First-principles data

* TiSi2 (space group Fddd), He trapped at a vacancy of Si, He next to 1 Ti: r²SCAN (remark: not checked against measurements) binding energy of interstitial He to the vacancy (positive if they attract, without zero-point energy) 2.65 eV, binding energy of interstitial He to the vacancy (positive if they attract, with zero-point energy) 2.67 eV
* NiSi (space group Pnma), He trapped at a vacancy of Ni, He next to 6 Si and 4 Ni: RPBE on rescaled r2SCAN geometries (remark: not checked against measurements) binding energy of interstitial He to the vacancy (positive if they attract, without zero-point energy) 1.64 eV, binding energy of interstitial He to the vacancy (positive if they attract, with zero-point energy from r2SCAN) 1.67 eV
* CuAl2 (space group No. 140), bound He–vacancy pair, with the vacancy on the Cu site,, He next to 10 Al and 3 Cu, one Al atom moved from its own site to a site of Cu: r²SCAN (remark: not checked against measurements) binding energy of interstitial He to the vacancy (positive if they attract, without zero-point energy) 0.60 eV, binding energy of interstitial He to the vacancy (positive if they attract, with zero-point energy) 0.60 eV
* W (space group Im-3m), He trapped at a vacancy, He next to 14 W: r²SCAN (remark: not checked against measurements) binding energy of interstitial He to the vacancy (positive if they attract, without zero-point energy) 4.82 eV, binding energy of interstitial He to the vacancy (positive if they attract, with zero-point energy) 4.82 eV